Simulation summary

hafnium niobium nitride Hf2Nb3N4 (#164), keeping the Hf2Zr3N4 lattice by WC -> mean density of states in a window of roughly ±0.2 eV centred on EF 0.373 states/eV per atom
WNi4Al3 intermetallic (#139), +2% uniaxial strain parallel to [001] by DFT-HSE06 -> mean density of states in a window of roughly ±0.2 eV centred on EF 0.363 states/eV per atom
ordered Cd0.25Zn0.75Se0.5Te0.5 (#25) by Stillinger-Weber (force field) -> K0 60 GPa
ordered Ta0.5Nb0.5N (#8), at p = 12 GPa by DFT-r2SCAN -> mean atomic volume 12.5 Å3/atom
tin lead oxide SnPb3O6 (#146) by DFT-HSE06 -> computed minimum vertical band gap 3.203 eV, orientationally averaged effective hole mass (harmonic average) 1.121 m_e
scandium indium oxide Sc2InO (#166), at p = 1.5 GPa by DFT-r2SCAN -> volumetric change -1.360 %
Ga (#166) by DFT-r2SCAN -> mean density of states in a window of roughly ±0.2 eV centred on EF 0.399 states/eV per atom, elastic constant C11 56.83 GPa, elastic constant C12 60.59 GPa, elastic constant C13 55.20 GPa, elastic constant C33 67.46 GPa, elastic constant C44 -13.41 GPa
cadmium mercury zinc selenide Cd4HgZnSe6 (#156) by DFT-HSE06 -> computed band-gap energy 1.14 eV
HfSnSe2Te2 (#156), at p = 3 GPa by r2SCAN+D3(BJ) -> mean atomic volume 26.4 Å3/atom
zirconium gallium silicide Zr4GaSi (#97), at p = 3 GPa by DFT-HSE06 -> computed band-gap energy 0.00 eV
CaCuAsF (P4/nmm), -0.5% uniaxial strain along [100] by PET-OMat-S (machine-learned potential) -> E(ε) − E(0) 0.148 meV/atom, σ_uniaxial (tensile > 0) -0.370 GPa
Y3SbO6 (#148) by DFT-PBEsol -> mean atomic volume 14.9 Å3/atom
AsGa3N4 (#25), keeping the InGa3N4 lattice by DFT-PBEsol -> computed band-gap energy 0.00 eV
IrAsO4 (#15) by DFT-r2SCAN -> E_f -0.95 eV/atom
Cu4ZnPb (P-1), on the lattice of Cu4ZnGe by DFT-r2SCAN -> computed band-gap energy 0.00 eV
Li2CdGeSe2Te2 (#5) by DFT (LDA) (remark: doubtful: it includes the strain energy of another functional's geometry) -> relative energy vs. Fmm2 ordering -9.273 meV/atom
CoNiGa2 intermetallic (#6) by PET-OMat-S (machine-learned potential) -> lowest zone-center optical phonon frequency (negative if imaginary) 66.82 cm^-1
niobium vanadium nitride NbVN2 (#25), +1.5% uniaxial strain parallel to [010] by DFT-r2SCAN -> mean density of states in a window of roughly ±0.2 eV centred on EF 0.109 states/eV per atom, E(ε) − E(0) 3.552 meV/atom, σ_uniaxial (tensile > 0) 7.857 GPa
TaHf2Cr4Mo intermetallic (#47) by DFT-PBEsol -> K0 194 GPa
tantalum arsenide TaAs (#63) by SevenNet-0 (machine-learned potential) -> mean atomic volume 17.3 Å3/atom
ordered WS0.5SeTe0.5 (#156), (0001)-plane biaxial strain: +1.6% by r2SCAN+D3(BJ) -> E(ε) − E(0) 7.546 meV/atom, avg. in-plane stress (+ = tension) 3.558 GPa
magnesium yttrium telluride Mg3YTe4 (#65), (001)-plane biaxial strain: +1% by PET-MAD-S 1.6 (machine-learned potential) -> E(ε) − E(0) 1.602 meV/atom, avg. in-plane stress (+ = tension) 0.906 GPa
CoAl2 (Fm-3m) by DFT (LDA) (remark: without LO-TO splitting) -> maximum zone-center phonon frequency (no LO-TO splitting) 339 cm^-1
Cu3GaTe4 (I-42m), on the lattice of Ag3GaTe4 by DFT-PBEsol -> K0 25 GPa
AlSnTe3 (P-31m) by r2SCAN+D3(BJ) -> density 5.447 g/cc, mean distance to the closest neighbouring atom 2.772 angstrom, a-axis lattice constant 7.127 angstrom, lattice parameter c 7.326 angstrom, mean distance between the tin site and the 4 closest atoms 2.754 angstrom
aluminum boride AlB2 (#191) by DFT-PBEsol -> density 3.173 g/cc, mean distance to the closest neighbouring atom 1.948 angstrom, a-axis lattice constant 3.001 angstrom, lattice parameter c 3.261 angstrom, mean distance between the aluminum site and the 12 closest atoms 2.379 angstrom; vs measured: density 3.16 g/cm³, a = 3.005 Å (hexagonal)
MnGeSe4 (#10), FM by DFT-HSE06 -> net magnetization 0.46 μB/atom
alpha-Mg2C3, (001)-plane biaxial strain: +1% by LMBJ (remark: doubtful) -> orientationally averaged effective hole mass (harmonic average) 1.394 m_e
Fe3Pt4In intermetallic (#47), keeping the Fe3Pt4Al lattice by DFT-PBEsol -> mean density of states in a window of roughly ±0.2 eV centred on EF 0.638 states/eV per atom, spin polarization P close to the Fermi level -42.56 %, maximum site-projected spin moment 2.856 μ_B, magnetocrystalline anisotropy energy (positive for an easy axis) -0.376 meV/atom, K_MCA (> 0 for an easy axis) -4.431 MJ/m³, orbital moment m_orb of the most strongly magnetic element 0.066 μ_B
yttrium palladium copper silicide YPd4Cu2Si (#166), (0001)-plane biaxial strain: +0.75% by DFT-PBEsol -> mean density of states in a window of roughly ±0.2 eV centred on EF 0.474 states/eV per atom, E(ε) − E(0) 1.282 meV/atom, avg. in-plane stress (+ = tension) 1.803 GPa
NdSCl (#129) by DFT-PBEsol -> E_f -2.13 eV/atom
TiSiC2 (#186), keeping the HfSiC2 lattice by GW (G0W0 from PBEsol) -> computed minimum vertical band gap 1.743 eV